Task: estimate the DFT-r2SCAN result for FeO2Br in C2/m.
Answer: DOS near E_F (about ±0.4 eV) 0.598 states/eV per atom and maximum local spin moment 4.027 μB

Q: What does PET-OMat-S+D3(BJ) (machine-learned potential) give for Cu2ZnZrS4 in Pmn21?
A: The lowest zone-center optical phonon frequency (negative if imaginary) is 43.70 1/cm.

Task: estimate the DFT-HSE06 result for Sc5Ag4In in P4/mmm (+2.25% biaxial strain in the (001) plane).
Answer: DOS near E_F (about ±0.2 eV) 0.537 states/eV per atom

Task: estimate the DFT-r2SCAN result for InGeP in P63mc.
Answer: theoretical electronic band gap 0.00 eV

Task: estimate the DFT-r2SCAN result for Mg5ZnS4TeSe in Pm.
Answer: density ρ 2.987 g/cm^3, mean NN distance 2.458 Å, lattice parameter a 5.754 Å, b 4.084 Å, unit cell dimension c 12.34 Å and interaxial angle β in the conventional cell 90.13 deg

Q: What does DFT (LDA) give for Au5NiBi in P4/mmm?
A: The B_0 is 137 GPa.

Task: estimate the SevenNet-l3i5 (machine-learned potential) result for CoNiPt2 in P-6m2.
Answer: c44 63.13 GPa, ν_VRH 0.358, v_L (polycrystal) 4.395 km s⁻¹, transverse elastic wave velocity in the polycrystal 2.068 km s⁻¹ and θ_D from the mean sound velocity 290.6 K

Task: estimate the PET-OMat-S (machine-learned potential) result for ZnPbP2 in Aem2.
Answer: lowest zone-center optical phonon frequency (negative if imaginary) 42.38 1/cm

Task: estimate the HISS result for NbCu7 in Fm-3m.
Answer: magnetization M 0.33 μB per atom

Task: estimate the PET-OMat-S (machine-learned potential) result for K4MgAsP in R3m.
Answer: ΔE_f -0.38 eV atom⁻¹

Task: estimate the DFT-r2SCAN result for full-Heusler MnCo2Sn (+3% uniaxial strain along [110], other dimensions held).
Answer: DOS near E_F (about ±0.2 eV) 0.520 states/eV per atom, average electron speed at the Fermi level 4.303 10⁵ m/s, degree of spin polarisation around E_F -1.42 %, maximum local spin moment 3.521 μB, local orbital moment on the most magnetic species 0.020 μB and energy relative to the unstrained structure 10.71 meV atom⁻¹
Experiment gives unstrained MnCo2Sn (L2_1, Fm-3m) an ordered moment of 3.6 μB (for Mn).

Q: What does rev-vdW-DF2 give for NbW2MoS8 in Pmm2?
A: The atomic volume is 18.1 A^3/atom.